First-principles data

## substitution step from [MoO(OH)3(H2O)] + NH2OH to [MoO(NH2OH)(OH)3] + H2O in water, ligand, in any protonation state: hydroxylamine
LC-ωPBE-D3(BJ)/SMD//B3LYP-D4 with no outer waters results
remark: not checked against measurements, and ωB97M-V/SMD's mean absolute error on binding constants is 8.1 log units
log K at 25 °C: 6.8

## the gas-phase dissociation ZrCl(OEt)⁻ → Zr(OEt)⁻ + Cl
ωB97M-V//ωB97X-D3(BJ) results
remark: not checked against measurements
E_diss at 0 K: 5.87 eV

## amorphous In-Ga-Zn oxide (In:Ga:Zn = 2:2:1), O atom (bonded to 2 In and 1 Ga; 2.93 Å from the defect) at interstitial H (charge -1; as a hydroxyl; nearest metals Zn at 2.5 Å, In at 2.7 Å, Zn at 2.7 Å, In at 3.0 Å and Ga at 3.1 Å)
HSE06 on r2SCAN geometries results
remark: such values missed their lab check; a learned potential made the glass; metals trap two of the electrons, and in HSE06 such forms are almost never as stable as charge +1
C_Q(¹⁷O): 5.35 MHz

## clean Cu(111), reaction Si(nPr)(OMe)3 → C6H15O3Si* + H* (by C-H scission; Si(nPr)(OMe)3 = trimethoxy(propyl)silane), surface cell area 1.48 nm²
rev-vdW-DF2//r2SCAN+rVV10 results
remark: not checked against measurements
ΔE, separated reactants → adsorbed products, annealed surface: -0.12 eV

## clean (-111) surface of monoclinic HfO2, ordered monolayer of the carboxylic acid C9H18O2 (R-COOH → RCOO* + H*, R = octyl, H* on a surface anion)
rev-vdW-DF2 results
remark: not checked against measurements; a small difference, which magnifies errors
energy change per molecule added on taking the packing density from 2.29 to 4.58 per nm² (negative if energy is released): -2.1 eV

## gaseous SbF4⁻, singlet, anion of: antimony tetrafluoride
ωB97X-D3(BJ) results
distance from the Sb centre to the nearest ligand F atom: 1.924 Å
maximum centre-to-ligand Sb–F distance: 2.026 Å
min ∠F-Sb-F: 85 degrees
maximum F-Sb-F angle: 165 degrees

## β-Si3N4(10-10) termination carrying 4.5 NH2 + 4.5 NH per nm², Hf atom (bonded to 4 Cl, and to 2 N of the surface) of intact adsorbed HfCl4, at a coverage of 0.76/nm²
HSE06 ΔSCF on r2SCAN+rVV10 geometries results
remark: not checked against measurements; less sure for a transition metal in a compound
ΔBE(Hf 4f7/2) vs. gas-phase HfCl4 (reference Hf bonded to 4 Cl): -3.14 eV

## CoSi (space group P213), Pt on Co's site
PBEsol + defect scattering theory results
remark: not checked against measurements; only the initial slope, as a whole at.% may add far less; may not be converged with the cell's size
dρ_0/dc (c → 0): 41.6 μΩ cm per at.%